DFT results

hydroxylated rutile SnO2(110), with 4.7 terminal OH and 4.7 bridging OH per nm², surface Sn atom (bonded to 5 O, and to O of the adsorbate; 2.0 Å below the adsorbate-free surface's top heavy atom) beside the adsorbed product of the step OH* + MeSO3H → O3SMe* + H2O, coverage 0.78 per nm² | r2SCAN+rVV10 (remark: the product may have lower forms) | shortest Sn-O bond distance 2.04 Å | longest Sn-O bond distance 2.07 Å | surface–adsorbate Sn–O bond length 2.07 Å